A neutral Se interstitial in Mo3ReS6Se2 (Pmm2) (24-atom cell, from the pure elements) was studied in DFT (LDA) (remark: doubtful: it includes the strain energy of another functional's geometry), where its formation energy E_f equals 2.1 eV.